DFT results

crystal; system; theory; remark; result
reaction SiH(CH3)3* → SiH(CH3)2* + CH3* on Ir(111) precovered with 2.5 Me-amd per nm²; 1.61 nm² cell, Me-amd: N,N'-dimethylacetamidinate; harmonic transition-state theory on r²SCAN+rVV10//rev-vdW-DF2; "the same calculation in rev-vdW-DF2 missed its lab check on clean surfaces' barriers; may be too fast, as any rise to the separated fragments isn't counted"; "log10 of the forward rate constant in s⁻¹ at 200 °C -8.4; log10 of the forward rate constant in s⁻¹ at 300 °C -5.0; log10 of the forward rate constant in s⁻¹ at 400 °C -2.6; decadic logarithm of the reactive sticking coefficient at 300 °C in the absence of blocking by the layer -16.0"
cleavage of CH4* into CH3* and H* on CoAl(110) with Al/Co termination and 7.7 preadsorbed CH3 per nm²; 0.91 nm² surface supercell; harmonic transition-state theory on r²SCAN+rVV10//rev-vdW-DF2; "the same calculation in rev-vdW-DF2 missed its lab check on clean surfaces' barriers; the barrier may be too high, as the path starts above the reactants' lowest state; the program warned about an electronic state; the slab's lower magnetic state isn't used"; "log10 of the forward rate constant in s⁻¹ at 200 °C -3.1; log10 of the forward rate constant in s⁻¹ at 300 °C -0.9; log10 of the forward rate constant in s⁻¹ at 400 °C 0.6; decadic logarithm of the reactive sticking coefficient at 300 °C in the absence of blocking by the layer -12.3"
reaction Ni(CH2CHCH2)(Cp)* → Ni(CH2CHCH)(Cp)* + H* on Al/Ni-terminated NiAl(110) precovered with 4.3 C2H5 per nm²; 0.94 nm² surface supercell; harmonic transition-state theory on optB88-vdW//rev-vdW-DF2; "the same calculation in rev-vdW-DF2 missed its lab check on clean surfaces' barriers; the layer rearranges into a higher form than its reference, and a lower one may exist; may be too fast, as any rise to the separated fragments isn't counted"; "log10 of the forward rate constant in s⁻¹ at 200 °C -2.2; log10 of the forward rate constant in s⁻¹ at 300 °C 0.3; log10 of the forward rate constant in s⁻¹ at 400 °C 2.1; decadic logarithm of the reactive sticking coefficient at 300 °C in the absence of blocking by the layer -12.9"
reaction Mo(C6H6)2* + O* → Mo(cyclo[CCHCHCHCHCH])(C6H6)* + OH* on Mo(321) precovered with 10.8 O per nm²; 1.67 nm² surface supercell; harmonic transition-state theory on optB88-vdW//rev-vdW-DF2; "the same calculation in rev-vdW-DF2 missed its lab check on clean surfaces' barriers; includes a transfer of charge that depends on the cell, and is probably overstated; an adsorbed state may be short-lived; it may split as it lands; the barrier may be too high, as the path starts above the reactants' lowest state; may be too fast, as any rise to the separated fragments isn't counted"; "lg(kf/s⁻¹) at 200 °C, site-normalised, unit coverages -14.5; lg(kf/s⁻¹) at 300 °C, site-normalised, unit coverages -9.9; lg(kf/s⁻¹) at 400 °C, site-normalised, unit coverages -6.6"
reaction of surface-bound MoF5 with one hydrogen adatom that leaves MoF4 and HF adsorbed on the Mo/N-terminated (001) face of beta-phase Mo2N; -; harmonic transition-state theory on optB88-vdW//rev-vdW-DF2; "the same calculation in rev-vdW-DF2 missed its lab check on barriers; the path's real top is probably higher; only an estimate, as no saddle converged"; "lg(kf/s⁻¹) at 200 °C, site-normalised, unit coverages -3.9; lg(kf/s⁻¹) at 300 °C, site-normalised, unit coverages -0.8; lg(kf/s⁻¹) at 400 °C, site-normalised, unit coverages 1.4"
dissociation of adsorbed CH3CCH into adsorbed CH3CC and H on the Co/Si-terminated CoSi2(110) surface; -; harmonic transition-state theory on optB88-vdW//rev-vdW-DF2; the same calculation in rev-vdW-DF2 missed its lab check on barriers; "log10 of the forward rate constant in s⁻¹ at 200 °C -4.2; log10 of the forward rate constant in s⁻¹ at 300 °C -1.1; log10 of the forward rate constant in s⁻¹ at 400 °C 1.1; log10 of the reverse reaction rate per site in s⁻¹ at unit coverages and 300 °C 5.5; log10 of the probability of reaction per surface impingement from the gas at 300 °C 0.0"
CH2CHCH(ads) → CH2CCH(ads) + H(ads) on Al-terminated Ni2Al3(10-11); -; harmonic transition-state theory on rev-vdW-DF2; this method missed its lab check on barriers; "log10 of the forward rate constant in s⁻¹ at 200 °C 2.0; log10 of the forward rate constant in s⁻¹ at 300 °C 3.9; log10 of the forward rate constant in s⁻¹ at 400 °C 5.3; log10 of the reverse reaction rate per site in s⁻¹ at unit coverages and 300 °C 1.9"
the reaction Rh(EtCp)(cod)* → Rh(cod)* + (EtCp)* on Rh(100); cod: 1,5-cyclooctadiene; harmonic transition-state theory on rev-vdW-DF2; "this method missed its lab check on barriers; an adsorbed state has a lower form, perhaps behind a barrier; only an estimate, as no saddle converged"; "log10 of the forward rate constant in s⁻¹ at 200 °C 9.0; log10 of the forward rate constant in s⁻¹ at 300 °C 9.5; log10 of the forward rate constant in s⁻¹ at 400 °C 10.0"
NH(ads) → H(ads) + N(ads) on Si-terminated HfSi(210) in the b < c < a axis setting; -; harmonic transition-state theory on r²SCAN+rVV10//rev-vdW-DF2; the same calculation in rev-vdW-DF2 missed its lab check on barriers; "log10 of the forward rate constant in s⁻¹ at 200 °C -4.3; log10 of the forward rate constant in s⁻¹ at 300 °C -1.2; log10 of the forward rate constant in s⁻¹ at 400 °C 0.9; log10 of the reverse reaction rate per site in s⁻¹ at unit coverages and 300 °C 1.5"
surface reaction N2O_ads → N2_ads + O_ads on Ru(0001) with 5.9 × 10¹⁴ cm⁻² of preadsorbed Cl; 1.02 nm² surface supercell; harmonic transition-state theory on r²SCAN+rVV10//rev-vdW-DF2; "the same calculation in rev-vdW-DF2 missed its lab check on clean surfaces' barriers; the saddle is mainly another motion than the bond's breaking"; "log10 of the forward rate constant in s⁻¹ at 200 °C 3.6; log10 of the forward rate constant in s⁻¹ at 300 °C 5.1; log10 of the forward rate constant in s⁻¹ at 400 °C 6.2; log10 of the reverse reaction rate per site in s⁻¹ at unit coverages and 300 °C -21.9; decadic logarithm of the reactive sticking coefficient at 300 °C in the absence of blocking by the layer -3.7"
cleavage of SiHCl3* into SiHCl2* + Cl* on a NiSi2(111) slab terminated by Si and pre-covered by 5.2 CH2CHCH2 per nm²; 1.15 nm² surface supercell; harmonic transition-state theory on RPBE//rev-vdW-DF2; "the surface itself rearranges; the layer has a lower arrangement that the search missed; the search may have missed a lower arrangement of the layer; the barrier may be too low, as DFT didn't follow the whole path; the reactant is unbound in this method, so this means little"; "log10 of the forward rate constant in s⁻¹ at 200 °C -18.8; log10 of the forward rate constant in s⁻¹ at 300 °C -13.3; log10 of the forward rate constant in s⁻¹ at 400 °C -9.4"
SiBr2CH3(ads) → CH3(ads) + SiBr2(ads) on ZrSi2(021) (Si termination, axis order c < a < b); -; harmonic transition-state theory on optB88-vdW//rev-vdW-DF2; the same calculation in rev-vdW-DF2 missed its lab check on barriers; "log10 of the forward rate constant in s⁻¹ at 200 °C -4.0; log10 of the forward rate constant in s⁻¹ at 300 °C -1.1; log10 of the forward rate constant in s⁻¹ at 400 °C 0.9; log10 of the reverse reaction rate per site in s⁻¹ at unit coverages and 300 °C -2.9"
reaction Cu(Cp)* → Cu(cyclo[CCHCHCHCH])* + H* on Al/Cu-terminated θ-CuAl2(101); -; harmonic transition-state theory on rev-vdW-DF2; this method missed its lab check on barriers; "log10 of the forward rate constant in s⁻¹ at 200 °C -0.8; log10 of the forward rate constant in s⁻¹ at 300 °C 1.7; log10 of the forward rate constant in s⁻¹ at 400 °C 3.4; log10 of the reverse reaction rate per site in s⁻¹ at unit coverages and 300 °C 5.4"
Al(CH3)3* → Al(CH3)2* + CH3* on D0₂₃ ZrAl3(110) (Al-terminated); -; harmonic transition-state theory on RPBE//rev-vdW-DF2; "it probably has a faster way to split; further bonds break past the saddle"; "log10 of the forward rate constant in s⁻¹ at 200 °C 12.7; log10 of the forward rate constant in s⁻¹ at 300 °C 12.7; log10 of the forward rate constant in s⁻¹ at 400 °C 12.7; log10 of the reverse reaction rate per site in s⁻¹ at unit coverages and 300 °C 10.4; log10 of the probability of reaction per surface impingement from the gas at 300 °C -3.0"
the reaction Ta(CH3O)5(NH3)* → Ta(CH3O)5(NH2)* + H* on N-terminated ε-TaN(10-11); -; harmonic transition-state theory on r²SCAN+rVV10//rev-vdW-DF2; "the same calculation in rev-vdW-DF2 missed its lab check on barriers; the barrier may be too low, as DFT didn't follow the whole path"; "log10 of the forward rate constant in s⁻¹ at 200 °C 1.5; log10 of the forward rate constant in s⁻¹ at 300 °C 3.4; log10 of the forward rate constant in s⁻¹ at 400 °C 4.8; log10 of the reverse reaction rate per site in s⁻¹ at unit coverages and 300 °C -1.2"
reaction Hf(MeCp)2* → Hf(cyclo[C(CH2)CHCHCHCH])(MeCp)* + H* on Hf/N-terminated HfN(100); -; harmonic transition-state theory on RPBE//rev-vdW-DF2; the barrier may be too low, as DFT didn't follow the whole path; "log10 of the forward rate constant in s⁻¹ at 200 °C 5.1; log10 of the forward rate constant in s⁻¹ at 300 °C 6.4; log10 of the forward rate constant in s⁻¹ at 400 °C 7.4"